Simulation summary

formula & space group & case & functional & result \\
\hline
AgF5K2 & C2/c & - & r2SCAN meta-GGA & density 3.30 g/cm^3 \\
AuIn12La4 & Im-3m & 197Au Mössbauer spectroscopy & r2SCAN meta-GGA & Au quadrupole splitting 0.00 mm/s \\
CsIrO6Te & Imma & - & r2SCAN meta-GGA & first-neighbor distance r(Ir–O) 1.90 Å; first-neighbor distance r(Te–O) 1.92 Å; first-neighbor distance r(Cs–O) 3.06 Å \\
Br5CaGeK & C2/c & - & r2SCAN+rVV10 & CBM effective mass 1.50 mₑ \\